a free-standing (0001) film of 6 cation layers cut from hexagonal (P-3m1) La2O3, indexed on a 3.9 × 3.9 × 6.1 Å cell, 2×2 cell, bare, doped with 1 Sc for La per 53 Å² cell, dopants in the middle layers by one-shot HSE06 on r²SCAN+rVV10 orbitals and geometries (remark: not checked against measurements) => solution energy (taking up bixbyite Sc2O3 and giving off hexagonal La2O3) 1.032 eV per Sc
slab model of the monoclinic Hf0.5Zr0.5O2 (-111) surface (P21/c, free-standing, 6 cation layers), alternate hafnium and zirconium planes, bare faces, 2 scandium in place of hafnium and 1 oxygen vacancy per 44 Å² cell, dopants in the first cation layer from the surface by LDA on r²SCAN+rVV10 geometries (remark: not checked against measurements) => solution energy (taking up bixbyite Sc2O3 and giving off monoclinic HfO2) 0.064 eV per Sc, change on doping in the vacuum-level step (face near the dopants minus far face) -0.78 eV
a free-standing (0001) film of 7 cation layers cut from wurtzite (P63mc) AlN, 2×2 cell, with 3 × (OH⁻ added on the positive face and H⁺ added on the negative face), doped with 1 Sc for Al per 33 Å² cell, dopants in the middle layers by r²SCAN on r²SCAN+rVV10 geometries (remark: not checked against measurements) => solution energy (taking up rock-salt ScN and giving off wurtzite AlN) 1.436 eV per Sc
unsupported (0001) nanosheet of 7 cation layers taken from the wurtzite polymorph of GaN (P6_3mc), 2×2 cell (35 Å²), OH⁻ on the +P face and H⁺ on the −P face, 3 each, 1 Sc-for-Ga substitution(s) in the middle layers by r²SCAN+rVV10 (remark: not checked against measurements) => solution energy (taking up rock-salt ScN and giving off wurtzite GaN) 1.225 eV per Sc
a free-standing (100) film of 6 cation layers cut from polar orthorhombic (Pca21) ZrO2, polar axis c, 1×2 cell, bare, doped with 2 Sc for Zr and 1 O vacancy per 51 Å² cell, dopants in the middle layers by r²SCAN on r²SCAN+rVV10 geometries (remark: not checked against measurements; includes a rearrangement of a face) => solution energy (taking up bixbyite Sc2O3 and giving off monoclinic ZrO2) 0.586 eV per Sc, magnitude of the change on doping in the vacuum-level step 0.20 eV